Simulation summary

Calculations on an O atom (bonded to 2 In and 1 Ga at 1.83 to 2.25 Å) in non-crystalline InGaZnO4 (pristine structure from quench run 3) with HSE06 on r2SCAN geometries (remark: such values missed their lab check; a learned potential made the glass) yield a ¹⁷O quadrupole coupling constant (C_Q) of 3.58 MHz.